According to rev-vdW-DF2//r²SCAN+rVV10, the reaction 1/2 F2(g) → F(surface) on TiSi2(C54)(001), rearranged from the bare surface, at 23.0 adsorbed F per nm² (in-plane supercell area: 1.57 nm2) (remark: not checked against measurements; a rebuilt layer, which a real surface needn't reach; r2SCAN+rVV10's magnetism here may be an artefact) has a mean reaction energy (from zero up to this coverage) of -4.04 eV and a mean reaction energy (from 15.3 per nm² up to this coverage) of -3.84 eV.

At the r²SCAN+rVV10 level, the reaction O(g) → O(surface) on O/4H-SiC(11-20) at 29.8 O per nm², starting from the bare surface (in-plane supercell area: 1.07 nm2) (remark: this method missed its lab check on metals; a rebuilt layer, which a real surface needn't reach) shows a mean reaction energy (from zero up to this coverage) of -6.34 eV.

According to HSE06//r²SCAN+rVV10, the reaction OH(surface) + HCl(g) → Cl(surface) + H2O(g) on GaN(10-10):OH,H (one OH per top Ga, one H per top N) with 1.0 OH nm⁻² → Cl (in-plane supercell area: 0.99 nm2) (remark: not checked against measurements) has a mean reaction energy (from zero up to this coverage) of -0.55 eV.

At the rev-vdW-DF2//r²SCAN+rVV10 level, the reaction HCl(g) → Cl(surface) + 1/2 H2(g) on Cl-adsorbed Au(100) (θ = 0.7 Cl/nm², initially adsorbate-free surface) (in-plane supercell area: 1.34 nm2) (remark: r2SCAN+rVV10 missed its lab check) shows a mean reaction energy (from zero up to this coverage) of -0.44 eV.

According to r²SCAN+rVV10, the reaction HI(g) → I(surface) + 1/2 H2(g) on I-adsorbed W(110) (θ = 3.5 I/nm², initially adsorbate-free surface) (in-plane supercell area: 0.85 nm2) (remark: this method missed its lab check) has a mean reaction energy (from zero up to this coverage) of -2.68 eV.

According to rev-vdW-DF2//r²SCAN+rVV10, the reaction 1/2 F2(g) → F(surface) on bare TaN(100) in the cubic structure following fluorine adsorption, 15.6 × 10¹⁴ cm⁻² F added (in-plane supercell area: 0.77 nm2) (remark: not checked against measurements; a rebuilt layer, which a real surface needn't reach; r2SCAN+rVV10's magnetism here may be an artefact; the slab may be too thin; the starting surface has a lower form) has a mean reaction energy (from zero up to this coverage) of -4.33 eV and a mean reaction energy (from 10.4 per nm² up to this coverage) of -4.16 eV.

According to RPBE//r²SCAN+rVV10, the reaction O(surface) + 1/2 S2(g) → S(surface) + 1/2 O2(g) on initially bare tetragonal SrTiO3(001), SrO-ended, after replacing 5.0 O per nm² by S (in-plane supercell area: 1.21 nm2) (remark: not checked against measurements) has a mean reaction energy (from zero up to this coverage) of 1.00 eV.

At the RPA@PBEsol//r²SCAN+rVV10 level, the reaction N(surface) + 3 HF(g) → 3 F(surface) + NH3(g) on AlN(0001) with a 3/4 ratio of F to top-layer Al, after replacement of 2.0 N per nm² with 3 F per N (in-plane supercell area: 1.00 nm2) (remark: not checked against measurements; a rebuilt layer, which a real surface needn't reach; the polar slab has an unscreened field) shows a mean reaction energy (from zero up to this coverage) of -4.30 eV.

According to rev-vdW-DF2//r²SCAN+rVV10, the reaction 1/2 F2(g) → F(surface) on F-adsorbed Pd(111) (θ = 3.8 F/nm², initially adsorbate-free surface) (in-plane supercell area: 0.79 nm2) (remark: r2SCAN+rVV10 missed its lab check; its electronic state is in doubt; r2SCAN+rVV10's magnetism here may be an artefact) has a mean reaction energy (from zero up to this coverage) of -2.14 eV and a mean reaction energy (from 1.3 per nm² up to this coverage) of -2.14 eV.

At the RPBE//r²SCAN+rVV10 level, the reaction N(surface) + 3/2 Br2(g) → 3 Br(surface) + 1/2 N2(g) on reconstructed, initially clean β-Si3N4(0001) slab with 3 Br substituted for each of 2.0 N atoms per nm² (in-plane supercell area: 1.50 nm2) (remark: not checked against measurements; a rebuilt layer, which a real surface needn't reach; its edge-sharing tetrahedra may be unusually reactive) shows a mean reaction energy (from zero up to this coverage) of -6.48 eV.

At the RPBE//r²SCAN+rVV10 level, the reaction O(surface) + Br2(g) → 2 Br(surface) + 1/2 O2(g) on restructured clean m-ZrO2(001) after substituting 2 Br for each of 5.6 O atoms per nm² (in-plane supercell area: 1.07 nm2) (remark: not checked against measurements; a rebuilt layer, which a real surface needn't reach) shows a mean reaction energy (from zero up to this coverage) of 0.98 eV.

According to r²SCAN+rVV10, the reaction 1/2 N2(g) → N(surface) on N-adsorbed Mo(211) (θ = 2.1 N/nm², initially adsorbate-free surface) (in-plane supercell area: 0.97 nm2) (remark: this method missed its lab check; its electronic state is in doubt; r2SCAN+rVV10's magnetism here may be an artefact) has a mean reaction energy (from zero up to this coverage) of -1.65 eV and a mean reaction energy (from 1.0 per nm² up to this coverage) of -1.76 eV.

According to RPBE//r²SCAN+rVV10, the reaction 1/2 O2(g) → O(surface) on O-adsorbed Ag(111) (θ = 10.4 O/nm², initially adsorbate-free surface) (in-plane supercell area: 0.86 nm2) (remark: r2SCAN+rVV10 missed its lab check; a rebuilt layer, which a real surface needn't reach) has a mean reaction energy (from zero up to this coverage) of -0.05 eV and a mean reaction energy (from 7.0 per nm² up to this coverage) of 0.13 eV.

At the HSE06//r²SCAN+rVV10 level, the reaction HBr(g) → HBr(surface, split or whole) on previously adsorbate-free (110) face of rutile-structure SnO2 loaded with 2.3 HBr per square nanometer (in-plane supercell area: 1.29 nm2) (remark: not checked against measurements; sensitive to the slab's thickness) shows a mean reaction energy (from zero up to this coverage) of -2.26 eV and a mean reaction energy (from 1.6 per nm² up to this coverage) of -2.14 eV.

At the r²SCAN+rVV10 level, the reaction OH(surface) + 1/2 F2(g) → F(surface) + 1/2 O2(g) + 1/2 H2(g) on α-quartz SiO2(10-10) with 7.6 vicinal silanols per nm², after replacing 5.3 OH per nm² by F (in-plane supercell area: 1.31 nm2) (remark: not checked against measurements) shows a mean reaction energy (from zero up to this coverage) of -0.56 eV.

According to RPBE//r²SCAN+rVV10, the reaction HBr(g) → Br(surface) + 1/2 H2(g) on initially bare Si-Co-Si-trilayer-terminated CoSi2(111) after adsorption of 8.2 Br per nm² (in-plane supercell area: 1.10 nm2) (remark: not checked against measurements) has a mean reaction energy (from zero up to this coverage) of -0.73 eV.

According to rev-vdW-DF2//r²SCAN+rVV10, the reaction 1/2 Cl2(g) → Cl(surface) on ZrN(100) slab, initially bare, with Cl surface coverage of 2.4 atoms per square nanometre (in-plane supercell area: 0.84 nm2) (remark: not checked against measurements) has a mean reaction energy (from zero up to this coverage) of -3.06 eV and a mean reaction energy (from 1.2 per nm² up to this coverage) of -2.97 eV.

According to (RPA+rSE)@PBEsol//r²SCAN+rVV10, the reaction O(surface) + 2 HF(g) → 2 F(surface) + H2O(g) on initially bare anatase TiO2(001), after replacing 5.5 O per nm² by 2 F each (1.28 nm² cell) (remark: not checked against measurements; rSE may overbind here; the starting surface has a lower form) has a mean reaction energy (from zero up to this coverage) of -2.07 eV.

According to rev-vdW-DF2//r²SCAN+rVV10, the reaction Cl(g) → Cl(surface) on Cl-adsorbed Ir(100) (θ = 3.4 Cl/nm², initially adsorbate-free surface) (in-plane supercell area: 1.18 nm2) (remark: r2SCAN+rVV10 missed its lab check) has a mean reaction energy (from zero up to this coverage) of -3.48 eV.

According to HSE06//r²SCAN+rVV10, the reaction HCl(g) → HCl(surface, split or whole) on Si(111), with one H on each top Si atom, after adsorbing 2.6 HCl per nm² (1.15 nm² cell) (remark: r2SCAN+rVV10 missed its lab check on metals; a rebuilt layer, which a real surface needn't reach) has a mean reaction energy (from zero up to this coverage) of -0.45 eV and a mean reaction energy (from 1.7 per nm² up to this coverage) of -0.74 eV.

According to RPBE//r²SCAN+rVV10, the reaction Cl(g) → Cl(surface) on In0.5Ga0.5As(110) slab, initially bare, with Cl surface coverage of 16.5 atoms per square nanometre (in-plane supercell area: 1.46 nm2) (remark: r2SCAN+rVV10 missed its lab check on metals; a rebuilt layer, which a real surface needn't reach; the alloy is an ordered stand-in) has a mean reaction energy (from zero up to this coverage) of -2.42 eV.

According to HSE06//r²SCAN+rVV10, the reaction HCl(g) → HCl(surface, split or whole) on HCl-adsorbed Cu2O(111) (surface density 2.4 HCl nm⁻², no preadsorbed species) (in-plane supercell area: 1.24 nm2) (remark: not checked against measurements; a rebuilt layer, which a real surface needn't reach) has a mean reaction energy (from zero up to this coverage) of -2.10 eV and a mean reaction energy (from 0.8 per nm² up to this coverage) of -2.53 eV.

At the HSE06//r²SCAN+rVV10 level, the reaction 1/2 Cl2(g) → Cl(surface) on Ge(111):Cl (one Cl atop each top-layer Ge atom) at an added Cl coverage of 1.6 per nm² (in-plane supercell area: 1.25 nm2) (remark: r2SCAN+rVV10 missed its lab check on metals; a rebuilt layer, which a real surface needn't reach) shows a mean reaction energy (from zero up to this coverage) of -0.30 eV.

According to r²SCAN+rVV10, the reaction O(surface) + 2 HF(g) → 2 F(surface) + H2O(g) on initially bare monoclinic WO3 (001) surface after exchanging 2.8 O nm⁻² for 2 F apiece (in-plane supercell area: 1.08 nm2) (remark: not checked against measurements) has a mean reaction energy (from zero up to this coverage) of -0.96 eV and a mean reaction energy (from 1.8 per nm² up to this coverage) of -0.97 eV.

According to RPBE//r²SCAN+rVV10, the reaction 1/2 O2(g) → O(surface) on diamond(111), with one H on each top C atom, after adsorbing 9.1 O per nm² (0.88 nm² cell) (remark: r2SCAN+rVV10 missed its lab check on metals) has a mean reaction energy (from zero up to this coverage) of -1.35 eV and a mean reaction energy (from 2.3 per nm² up to this coverage) of -1.38 eV.

According to rev-vdW-DF2//r²SCAN+rVV10, the reaction 1/2 S2(g) → S(surface) on S-adsorbed Ru(10-10) (θ = 4.4 S/nm², initially adsorbate-free surface) (in-plane supercell area: 0.92 nm2) (remark: r2SCAN+rVV10 missed its lab check; r2SCAN+rVV10's magnetism here may be an artefact) has a mean reaction energy (from zero up to this coverage) of -3.58 eV and a mean reaction energy (from 2.2 per nm² up to this coverage) of -3.57 eV.